First-principles data

Within r2SCAN, Fe12Th [P6/mmm] is found to have a largest local moment of 2.99 μB, a saturation magnetization of 2.04 T, a spin polarization ratio at the Fermi energy (absolute value) of 46 % and a ferromagnetic stabilization energy relative to the lowest competing magnetic order of 66 meV per magnetic atom.
Within PBE, K2TiS3 [Cmc21] is found to have a V/N of 27.3 A^3/atom.
Within PBE, Cl14Pb3Th2 [C2] is found to have a calculated bandgap of 3.89 eV.
Within r2SCAN, FeIr3Y2 [R-3m] is found to have a largest local moment of 2.93 μB, a saturation magnetization of 0.00 T, a spin polarization ratio at the Fermi energy (absolute value) of 0.0 % and a ferromagnetic stabilization energy relative to the lowest competing magnetic order of -21 meV per magnetic atom.